DFT results

r²SCAN run on lanthanum orthotellurate [P212121] finished: shear modulus = 48 GPa, Young's modulus = 126 GPa
r²SCAN run on Si5As6O25 [R3] finished: shear modulus = 53 GPa, Young's modulus = 128 GPa
r²SCAN run on LiNbO3-type zinc metatitanate finished: shear modulus = 79 GPa, Young's modulus = 208 GPa
r²SCAN run on Zr-Co-Bi compound Zr15Co13Bi15 [Imm2] finished: shear modulus = 63 GPa, Young's modulus = 161 GPa
r²SCAN run on titanium germanide (Ti5Ge4) [P41212] finished: shear modulus = 85 GPa, Young's modulus = 212 GPa
r²SCAN run on titanium iron germanide (TiFeGe) [Pnma] finished: shear modulus = 79 GPa, Young's modulus = 199 GPa
r²SCAN run on lanthanum copper vanadium oxide (LaCu3V4O12) [Im-3] finished: shear modulus = 112 GPa, Young's modulus = 290 GPa
r²SCAN run on HfTaTc2 [Fm-3m] finished: shear modulus = 103 GPa, Young's modulus = 269 GPa
r²SCAN+rVV10 run on Si5Se [Cmcm] finished: shear modulus = 38 GPa, Young's modulus = 92 GPa
r²SCAN run on Lu-Ni compound LuNi [Cmcm] finished: shear modulus = 30.1 GPa, Young's modulus = 81.6 GPa
r²SCAN+U run on pyrochlore Mn2In2O7 finished: shear modulus = 110 GPa, Young's modulus = 282 GPa
r²SCAN+rVV10 run on tin [Cmcm] finished: shear modulus = 20 GPa, Young's modulus = 51 GPa [measured: Sn (I41/amd): shear modulus 18 GPa (cast); Sn (β (tetragonal), I41/amd): Young's modulus 44 GPa]
r²SCAN run on tetragonal scheelite bismuth vanadate finished: shear modulus = 47 GPa, Young's modulus = 126 GPa
r²SCAN+rVV10 run on TmPS [Pnma] finished: shear modulus = 64 GPa, Young's modulus = 157 GPa
r²SCAN run on tantalum nickel boride (TaNiB2) [Cmcm] finished: shear modulus = 207 GPa, Young's modulus = 507 GPa
r²SCAN run on LiMgTiSbO6 [R3] finished: shear modulus = 104 GPa, Young's modulus = 258 GPa
GGA-PBEsol run on Hf8Zr8C12F9 [P-3m1] finished: shear modulus = 84 GPa, Young's modulus = 208 GPa
r²SCAN run on TlLa4AlTiTa4O20 [P-1] finished: shear modulus = 32 GPa, Young's modulus = 79 GPa
r²SCAN+rVV10 run on BiSc2SbO8 [P2/c] finished: shear modulus = 79 GPa, Young's modulus = 204 GPa
r²SCAN run on titanium platinum gold carbide (Ti12Pt2Au4C9) [R-3m] finished: shear modulus = 94 GPa, Young's modulus = 244 GPa
r²SCAN run on HfB2O5 [C2/c] finished: shear modulus = 64 GPa, Young's modulus = 159 GPa
r²SCAN+rVV10 run on TaAlSi [Fdd2] finished: shear modulus = 106 GPa, Young's modulus = 263 GPa
r²SCAN+rVV10 run on gallium(III) telluride [P61] finished: shear modulus = 19 GPa, Young's modulus = 48 GPa
r²SCAN run on PtZn3 [Cm] finished: shear modulus = 57 GPa, Young's modulus = 151 GPa